First-principles data

TiW₇ (Im-3m, cubic) | Ziman's formula (on r2SCAN's electron-phonon coupling, with PBEsol's spin-orbit correction) | phonon-limited TCR at 300 K (r2SCAN, including any SOC correction) 0.375 % per K
Pd₂Au₃ (Cmcm, orthorhombic), spin-orbit: if heavy | Ziman's formula (on r2SCAN's electron-phonon coupling, with PBEsol's spin-orbit correction) | phonon-limited TCR at 300 K (r2SCAN, including any SOC correction) 0.349 % per K
TaW₂ (I4/mmm, tetragonal), spin-orbit: if heavy | Ziman's formula (on r2SCAN's electron-phonon coupling, with PBEsol's spin-orbit correction) | phonon-limited TCR at 300 K (r2SCAN, including any SOC correction) 0.367 % per K
TlPt₃O₆ (Cmmm, orthorhombic), spin-orbit: if heavy | Ziman's formula (on r2SCAN's electron-phonon coupling, with PBEsol's spin-orbit correction) | phonon-limited TCR at 300 K (r2SCAN, including any SOC correction) 0.371 % per K
W₅Si₉P (I4mm, tetragonal), spin-orbit: if heavy | Ziman's formula (on r2SCAN's electron-phonon coupling, with PBEsol's spin-orbit correction) | phonon-limited TCR at 300 K (r2SCAN, including any SOC correction) 0.382 % per K
TaWPS (Pmm2, orthorhombic), spin-orbit: if heavy | Ziman's formula (on r2SCAN's electron-phonon coupling, with PBEsol's spin-orbit correction) | phonon-limited TCR at 300 K (r2SCAN, including any SOC correction) 0.386 % per K
TiP-type HfP (P63/mmc), spin-orbit: if heavy | Ziman's formula (on r2SCAN's electron-phonon coupling, with PBEsol's spin-orbit correction) | phonon-limited TCR at 300 K (r2SCAN, including any SOC correction) 0.374 % per K
ScHfN2 (P4/mmm) | Ziman's formula (on r2SCAN's electron-phonon coupling, with PBEsol's spin-orbit correction) | phonon-limited TCR at 300 K (r2SCAN, including any SOC correction) 0.471 % per K
YTa2C3 (P-3m1), spin-orbit: if heavy | Ziman's formula (on r2SCAN's electron-phonon coupling, with PBEsol's spin-orbit correction) | phonon-limited TCR at 300 K (r2SCAN, including any SOC correction) 0.428 % per K
Pd₅Ag₂Au₅ (P-4m2, tetragonal), spin-orbit: if heavy | Ziman's formula (on r2SCAN's electron-phonon coupling, with PBEsol's spin-orbit correction) | phonon-limited TCR at 300 K (r2SCAN, including any SOC correction) 0.350 % per K
LaLuTe₂ (R-3m, rhombohedral), spin-orbit: if heavy | Ziman's formula (on r2SCAN's electron-phonon coupling, with PBEsol's spin-orbit correction) | phonon-limited TCR at 300 K (r2SCAN, including any SOC correction) 0.339 % per K
Ca₂Th₃BAs₃ (P6₃/mcm, hexagonal), spin-orbit: if heavy | Ziman's formula (on r2SCAN's electron-phonon coupling, with PBEsol's spin-orbit correction) | phonon-limited TCR at 300 K (r2SCAN, including any SOC correction) 0.363 % per K
Sc₃Pd₇Au₂ (Cmmm, orthorhombic), spin-orbit: if heavy | Ziman's formula (on r2SCAN's electron-phonon coupling, with PBEsol's spin-orbit correction) | phonon-limited TCR at 300 K (r2SCAN, including any SOC correction) 0.367 % per K
TaSiTe (P4/nmm), spin-orbit: if heavy | Ziman's formula (on r2SCAN's electron-phonon coupling, with PBEsol's spin-orbit correction) | phonon-limited TCR at 300 K (r2SCAN, including any SOC correction) 0.366 % per K
Ta₅W₄B₂ (Cmmm, orthorhombic), spin-orbit: if heavy | Ziman's formula (on r2SCAN's electron-phonon coupling, with PBEsol's spin-orbit correction) | phonon-limited TCR at 300 K (r2SCAN, including any SOC correction) 0.371 % per K
Ti₄RuOs₃ (Im-3m, cubic), spin-orbit: if heavy | Ziman's formula (on r2SCAN's electron-phonon coupling, with PBEsol's spin-orbit correction) | phonon-limited TCR at 300 K (r2SCAN, including any SOC correction) 0.402 % per K
Pd₂CuSn₄ (R-3m, rhombohedral), spin-orbit: if heavy | Ziman's formula (on r2SCAN's electron-phonon coupling, with PBEsol's spin-orbit correction) | phonon-limited TCR at 300 K (r2SCAN, including any SOC correction) 0.345 % per K
Hf₃C₂N (Immm, orthorhombic), spin-orbit: if heavy | Ziman's formula (on r2SCAN's electron-phonon coupling, with PBEsol's spin-orbit correction) | phonon-limited TCR at 300 K (r2SCAN, including any SOC correction) 0.477 % per K
La₃Sb₂Te (Immm, orthorhombic), spin-orbit: if heavy | Ziman's formula (on r2SCAN's electron-phonon coupling, with PBEsol's spin-orbit correction) | phonon-limited TCR at 300 K (r2SCAN, including any SOC correction) 0.349 % per K
Ta₃BC₂ (P-3m1, trigonal), spin-orbit: if heavy | Ziman's formula (on r2SCAN's electron-phonon coupling, with PBEsol's spin-orbit correction) | phonon-limited TCR at 300 K (r2SCAN, including any SOC correction) 0.408 % per K
YAu₈Al₄ (I4/mmm, tetragonal) | Ziman's formula (on r2SCAN's electron-phonon coupling, with PBEsol's spin-orbit correction) | phonon-limited TCR at 300 K (r2SCAN, including any SOC correction) 0.345 % per K
MgZrSb (P4/nmm), spin-orbit: if heavy | Ziman's formula (on r2SCAN's electron-phonon coupling, with PBEsol's spin-orbit correction) | phonon-limited TCR at 300 K (r2SCAN, including any SOC correction) 0.365 % per K
BiZr₃Te₂ (P-62m, hexagonal), spin-orbit: if heavy | Ziman's formula (on r2SCAN's electron-phonon coupling, with PBEsol's spin-orbit correction) | phonon-limited TCR at 300 K (r2SCAN, including any SOC correction) 0.355 % per K
Sc₂PtZn (Fm-3m, cubic), spin-orbit: if heavy | Ziman's formula (on r2SCAN's electron-phonon coupling, with PBEsol's spin-orbit correction) | phonon-limited TCR at 300 K (r2SCAN, including any SOC correction) 0.348 % per K
Sc₄AsTe₃ (Cmmm, orthorhombic) | Ziman's formula (on r2SCAN's electron-phonon coupling, with PBEsol's spin-orbit correction) | phonon-limited TCR at 300 K (r2SCAN, including any SOC correction) 0.360 % per K
Nb₃Re₂N₄ (P6₃/mmc, hexagonal), spin-orbit: if heavy | Ziman's formula (on r2SCAN's electron-phonon coupling, with PBEsol's spin-orbit correction) | phonon-limited TCR at 300 K (r2SCAN, including any SOC correction) 0.411 % per K
Ta₂WMo₃ (P4mm, tetragonal), spin-orbit: if heavy | Ziman's formula (on r2SCAN's electron-phonon coupling, with PBEsol's spin-orbit correction) | phonon-limited TCR at 300 K (r2SCAN, including any SOC correction) 0.375 % per K
Zr₅Sn₃B (P6₃/mcm, hexagonal), spin-orbit: if heavy | Ziman's formula (on r2SCAN's electron-phonon coupling, with PBEsol's spin-orbit correction) | phonon-limited TCR at 300 K (r2SCAN, including any SOC correction) 0.373 % per K
Hf₃B₄N (R-3m, rhombohedral), spin-orbit: if heavy | Ziman's formula (on r2SCAN's electron-phonon coupling, with PBEsol's spin-orbit correction) | phonon-limited TCR at 300 K (r2SCAN, including any SOC correction) 0.464 % per K
Ti₂TlC (R-3m, rhombohedral), spin-orbit: if heavy | Ziman's formula (on r2SCAN's electron-phonon coupling, with PBEsol's spin-orbit correction) | phonon-limited TCR at 300 K (r2SCAN, including any SOC correction) 0.416 % per K
HfTaZnGa₄Si (Pmm2, orthorhombic), spin-orbit: if heavy | Ziman's formula (on r2SCAN's electron-phonon coupling, with PBEsol's spin-orbit correction) | phonon-limited TCR at 300 K (r2SCAN, including any SOC correction) 0.373 % per K
Li₈Sb (P-3m1, trigonal) | Ziman's formula (on r2SCAN's electron-phonon coupling, with PBEsol's spin-orbit correction) | phonon-limited TCR at 300 K (r2SCAN, including any SOC correction) 0.389 % per K